Simulation summary

With r2SCAN+rVV10 with HSE06 band edges, we obtain for monolayer WSSe (Se side down) on Hf(0001) (remark: this method failed a lab check: a barrier's change between two contacts, against spectra) a Schottky barrier height for electrons of 0.686 eV and a Schottky barrier height for holes of 1.244 eV.
Calculations on the ZrGa2/diamond(110) interface with r2SCAN with HSE06 band edges (remark: this method failed its lab check) yield a Schottky barrier height for electrons of 4.42 eV and a Schottky barrier height for holes of 0.88 eV.